crystal  case  method  remark  result
unmodified ZrO₂(-111) in the monoclinic phase  ordered monolayer of C6H6O (R-OH → RO* + H*, R = phenyl, H* on a surface anion), molecular coverage 2.25 nm⁻², 1 per periodic cell  rev-vdW-DF2  this kind of calculation missed its lab check; such changes were mostly too negative  change in work function on coating (the step in the vacuum level, with no band bending) -0.53 eV
Au3 cluster adsorbed on clean InP(110)  most stable flat-lying geometry  r2SCAN+rVV10  -  shortest Au-Au distance within the cluster 2.68 Å; shortest distance to a surface P atom 2.41 Å; net Bader charge on the cluster -0.67 e; net Hirshfeld spin moment on the cluster 0.2 μB; adhesion energy against the free cluster frozen in this shape (positive if bound) 5.74 eV
2H-AlN  Au_Al defect, M_tot = 1 μ_B at q = -1, M_tot = 0 μ_B at q = -2  r2SCAN  the carrier changes its orbital on the way; such barriers missed their lab check, and real ones can be far lower  classical capture barrier from the configuration-coordinate curves (electron capture at charge -1) 1.59 eV; Marcus capture barrier (electron capture at charge -1) 1.47 eV; Marcus capture barrier (hole capture at charge -2) 1.06 eV
O_i near the Al₂SiO₅/GaN(0001) interface  0.4 Å into the amorphous Al2SiO5 from interface 2, the N face, (000-1), of GaN against Al2SiO5, bonded to 1 H + 1 N at charge 0, bonded to 2 Al at charge -2, Fermi level at the VBM of GaN, against O2 molecules  HSE06  one site in one model; includes a wider rearrangement of the stack; the defect moves or rebonds away from this site; not checked against measurements  formation energy (charge -1) 1.10 eV
OH-terminated α-cristobalite SiO₂(101) with 4.9 single Si-OH groups per nm²  gain peak (mostly the O-H stretch of hydrogen-bonded OH bonded to Si; the higher in wavenumber of 2 such) in the infrared difference spectrum (after less before, reacting groups only, field normal to the surface, 20 cm-1 line width) of the step Hf-O-H* + AlMe3 → Hf-O-AlMe2* + CH4 (earlier: HfCl4 binds at O-H and loses Cl as HCl, then H2O replaces the grafted group's Cl with OH, releasing HCl (three times)), in-plane cell area of 1.6 nm²  r2SCAN+rVV10  not checked against measurements; the product may have lower forms  infrared intensity gained (per cell, as that of one line of the same height) 130 km/mol
amorphous In-Ga oxide (In:Ga = 1:5)  Ga atom (bonded to 4 O; 2.52 Å from the defect) at an O vacancy holding two H (charge +2; as one H on metal and a hydroxyl; the missing O was bonded to 3 Ga; nearest metals Ga at 1.8 Å, Ga at 2.1 Å, Ga at 2.1 Å, Ga at 3.1 Å and Ga at 3.6 Å)  LAK on r2SCAN geometries  such values missed their lab check; a learned potential made the glass  quadrupole coupling C_Q of ⁷¹Ga -31.8 MHz
sapphire (Al₂O₃)  Ge_Al–Si_Al center, lowest-energy configuration for each charge state  DD-r2SCAN  not checked against measurements  relaxation volume (charge -2, Fermi level at the valence band top) 23.3 Å³; relaxation volume (charge -2, Fermi level at the conduction band bottom) 7.2 Å³; slope of the formation energy with tensile biaxial strain in the (001) plane (charge -2, Fermi level at the valence band top) -874 meV/%; slope of the formation energy with tensile strain under uniaxial stress along [100] (charge -2, Fermi level at the valence band top) -308 meV/%
second intermediate in the aqueous oxidation of the Ge-Ge bond of Ge(OH)F2-GeH3 (a cluster model of germanium) by H2O2  3 further explicit waters, etchant at 1 mol/L, multistep oxidation; at this point: with the bond broken and nothing in its place  ωB97M-V/SMD//B3LYP-D4  -  intrinsic atomic orbital charge on the central Ge 0.99 e; intrinsic atomic orbital charge on the leaving Ge 0.83 e
OH-terminated amorphous InGaZnO₄ (6.9 OH/nm²)  reaction O-H* + Hf(NMe2)4 → O-Hf(NMe2)3* + HNMe2 (first ligand exchange), A = 1.16 nm² per surface cell  r2SCAN+rVV10  this method missed its lab check on barriers; a barrierless path may exist; a higher saddle may lie on the way; a lower path may exist; one patch of a glass that a learned potential made; the path ends above the lowest product, and the step's own rise may be far lower  overall barrier (largest rise from any state to a later one, desorption included) 1.00 eV
amorphous phase of In-Ga-Zn-O with 2:1:3 cation stoichiometry  O atom (of a hydroxyl; neighbours Zn at 2.00 Å (which has 4 O), Zn at 2.04 Å (4 O), In at 2.46 Å (6 O); H at 0.995 Å; 1.0 Å from the defect) at interstitial H (charge +1; as a hydroxyl; nearest metals Zn at 2.5 Å, Zn at 2.5 Å, Zn at 2.6 Å, In at 2.7 Å and In at 3.2 Å)  r2SCAN with half a core hole  such values missed their lab check; a learned potential made the glass; includes a lasting rearrangement of the glass  shift of the onset of the O K-edge absorption (relative to the same atom without the defect) 1.97 eV; shift of the centroid of the O K-edge absorption (relative to the same atom without the defect) 1.61 eV
reaction Ni(CO)₄* → Ni(CO)₃* + CO* on Ni/Si-terminated NiSi(111) precovered with 5.2 Cl per nm²  in-plane cell area 1.16 nm²  rev-vdW-DF2  this method missed its lab check on clean surfaces' barriers; the barrier may be far too high, as the path may not begin at the reactant's lowest pose; the layer rearranges into a higher form than its reference, and a lower one may exist; the search may have missed a lower arrangement of the layer; the barrier may be far too high, as the top wasn't joined to the reactant; no saddle, as the path falls straight to the products  energy of the proposed path's top relative to the gas-phase reactant 0.53 eV
vapor-phase conversion of Mo(CH₂CHCHCH₂)₂ into MoH(CH₂CHCHCH₂)₂(OH) via H₂O oxidative addition  -  ωB97X-D3(BJ)  -  Hirshfeld charge on the Mo in the product 0.57 e